DFT results

Within HSE06-D3(BJ)//r2SCAN+rVV10, the etch step (*Si)2(*SiCl)Si• + NF3(g) → (*Si)2(*SiCl)SiF + NF2(g) (the dangling bond taking F from NF3) on Si(100)-(2×1), with one Cl on each dimer atom (1.18 nm² cell) (remark: its k-points omit Γ, so the gap may be too wide) is found to have a slab LUMO energy vs. vacuum after reaction, with any gas-phase product removed of -4.66 eV.